First-principles data

When an In atom (bonded to 5 O at 2.07 to 2.21 Å; 2.6 Å from the defect's centre; 4.5 Å into the amorphous InGaZnO4 from the interface) at an O vacancy (charge +2; 5.2 Å into the amorphous InGaZnO4 from the interface) in a stack of HfO2 on InGaZnO4 (both amorphous) is calculated with r2SCAN ΔSCF on HSE06 geometries (remark: atoms' shifts narrowly missed their lab check; one small model of the interface; includes a wider rearrangement of the stack; atoms move off their sites), the In 3d CLS vs. the same atom with the defect absent is 0.52 eV.
When an In atom (neighbours O at 2.09, 2.10, 2.15, 2.16, 2.19 and 2.58 Å; nearest metal Zn at 3.03 Å) in amorphous In-Ga-Zn-O (In:Ga:Zn = 2:1:1) (no defects, quench #7) is calculated with LAK ΔSCF on r2SCAN geometries (remark: not checked against measurements; a learned potential made the glass), the ΔEB(In 3d) with respect to the pristine-film In average is -0.29 eV.
When an In atom (neighbours O at 2.12, 2.14, 2.19, 2.20, 2.23 and 2.25 Å; nearest metal Zn at 3.17 Å) in amorphous In-Ga-Zn-O (In:Ga:Zn = 4:2:3) (no defects, quench #1) is calculated with r2SCAN ΔSCF (remark: not checked against measurements; a learned potential made the glass), the ΔEB(In 3d) with respect to the pristine-film In average is -0.48 eV.
We ran HSE06 ΔSCF on r2SCAN geometries on an In atom (neighbours O at 2.12, 2.17, 2.19, 2.31 and 2.63 Å; H at 1.78 Å; nearest metal Zn at 3.08 Å; 1.78 Å from the defect) at an O vacancy holding one H (charge +1; as H on metal; the missing O was bonded to 1 In, 1 Ga and 1 Zn; nearest metals In at 1.9 Å, Ga at 2.3 Å, Zn at 2.4 Å, In at 2.8 Å and In at 3.4 Å) in amorphous InGaZnO4 (remark: not checked against measurements; a learned potential made the glass; without the cell's charged background, about 0.2 eV higher per unit of positive charge) and found that its ΔEB(In 3d) with respect to the pristine-film In average is -0.08 eV.
We ran r2SCAN ΔSCF on an In atom (neighbours O at 2.05, 2.05, 2.11, 2.28 and 2.31 Å; nearest metal Zn at 3.06 Å; 2.58 Å from the defect) at an O vacancy (charge +2; the missing O was bonded to 2 In and 1 Zn; nearest metals In at 2.1 Å, Zn at 2.2 Å, In at 2.6 Å, In at 3.3 Å and In at 3.4 Å) in amorphous In-Ga-Zn-O (In:Ga:Zn = 10:1:1) (remark: not checked against measurements; a learned potential made the glass; without the cell's charged background, about 0.2 eV higher per unit of positive charge) and found that its ΔEB(In 3d) with respect to the pristine-film In average is 0.18 eV.
We ran LAK ΔSCF on r2SCAN geometries on an In atom (neighbours O at 2.12, 2.14, 2.15, 2.19 and 2.56 Å; H at 1.82 Å; nearest metal In at 3.13 Å; 1.82 Å from the defect) at interstitial H (charge -1; as H on metal; nearest metals In at 1.8 Å, In at 1.9 Å, Ga at 3.1 Å, In at 3.2 Å and In at 3.4 Å) in a-In-Ga-O (cation ratio In:Ga = 3:1) (remark: not checked against measurements; a learned potential made the glass; usually not the lowest form at this charge; includes a lasting rearrangement of the glass; without the cell's charged background, about 0.2 eV higher per unit of positive charge) and found that its ΔEB(In 3d) with respect to the pristine-film In average is -0.15 eV.
When the metal atom (of those within 4 Å) whose 1s level changes most at interstitial H (charge +1) in amorphous In-Ga-Zn-O (In:Ga:Zn = 1:1:2) is calculated with HSE06 ΔSCF on r2SCAN geometries (remark: not checked against measurements; a learned potential made the glass; without the cell's charged background, about 0.2 eV higher per unit of positive charge; some sites include a lasting rearrangement of the glass), the In 3d binding energy minus its mean value in the defect-free film (averaged over 4 In sites) is 0.18 eV, the In 3d BE shift vs. the defect-free film's In mean (lowest of 4 In sites) is 0.00 eV, the highest In 3d core-level shift among 4 In sites, relative to the mean In 3d binding energy of the defect-free film is 0.27 eV, the Zn 2p binding energy minus its mean value in the defect-free film (averaged over 12 Zn sites) is 0.23 eV, the Zn 2p BE shift vs. the defect-free film's Zn mean (lowest of 12 Zn sites) is -0.28 eV and the highest Zn 2p core-level shift among 12 Zn sites, relative to the mean Zn 2p binding energy of the defect-free film is 0.63 eV.
When a random atom in amorphous In-Ga-Zn-O (In:Ga:Zn = 4:1:1) (non-defective) is calculated with HSE06 ΔSCF on r2SCAN geometries (remark: not checked against measurements; a learned potential made the glass), the avg. ΔBE(In 3d) (8 sites, vs. mean In BE of the defect-free film) is -0.01 eV, the In 3d BE shift vs. the defect-free film's In mean (lowest of 8 sites) is -0.50 eV, the In 3d core-level binding energy shift relative to the In average in the defect-free film (maximum over 8 sites) is 0.40 eV, the 1σ spread of the In 3d core-level binding-energy shift over 8 sites is 0.25 eV, the In 3d XPS binding-energy shift from the element's average in the defect-free film (mean over the 3 sites 5-fold coordinated by O) is 0.06 eV and the In 3d XPS binding-energy shift from the element's average in the defect-free film (mean over the 4 sites 6-fold coordinated by O) is -0.17 eV.